formula, case, functional, remark, "defect-induced C 1s core-level binding-energy shift without final-state effects, for an individual atom 1.1 Å from the defect centre [eV]", "defect-induced Si 2p core-level binding-energy shift without final-state effects, for an individual atom 1.8 Å from the defect centre [eV]", "defect-induced Si 2p core-level binding-energy shift without final-state effects, for an individual atom 1.9 Å from the defect centre [eV]", "defect-induced C 1s core-level binding-energy shift without final-state effects, for an individual atom 2.1 Å from the defect centre [eV]", "defect-induced C 1s core-level binding-energy shift without final-state effects, for an individual atom 2.2 Å from the defect centre [eV]", "defect-induced Si 2p core-level binding-energy shift without final-state effects, for an individual atom 2.2 Å from the defect centre [eV]"
model of the nitrided SiO₂–4H-SiC(11-20) interface, "interstitial H (charge +1; 4.8 Å into the 4H-SiC from the interface; nearest its centre are H at 0.0 Å, C at 1.1 Å and Si at 1.8 Å) in a stack", PBEsol on HSE06 geometries, atoms' shifts narrowly missed their lab check; one small model of the interface, 1.55, 0.98, 0.85, 0.62, 0.58, 0.59